Computed values

LDA run on Ba2ScPaO6 (C2/m, no. 12) (remark: without LO-TO splitting) finished: maximum zone-center phonon frequency (no LO-TO splitting) = 763 cm⁻¹
r²SCAN run on CrB-type niobium monoboride finished: energy width of the hyperbolic regime = 0.00 eV, chroma C* = 8, color coordinate L* = 77, a* value = 2, b* value = 8, smallest principal plasma frequency ħω_p = 4.19 eV
r2SCAN+rVV10 run on copper chromium diselenide (R3m, no. 160) finished: maximum local magnetic moment = 2.93 μB, saturation magnetisation μ_0M_s = 0.00 T, magnetic energy difference ΔE = E_other − E_FM (lowest-energy other order) = -3 meV per magnetic atom
r2SCAN+rVV10 run on barium hexafluoroantimonate (P-1, no. 2) finished: net magnetization = 0.00 Bohr magnetons per atom
r²SCAN run on Ca2HfO4 (Pbam, no. 55), temperature: 300 finished: lattice thermal conductivity κ_L in the c direction at room temperature from the phonon BTE with the r2SCAN functional = 14.85 W/(m·K)
r2SCAN+rVV10 run on LiTlS2 (I-42d, no. 122) finished: bulk modulus B_0 = 39 GPa
r²SCAN run on ReRu2GaGe4 (P-4n2, no. 118) finished: average volume per atom = 15.1 Å³ per atom
r²SCAN run on VOs3B8 (P6_3/mmc, no. 194) finished: net magnetization = 0.00 Bohr magnetons per atom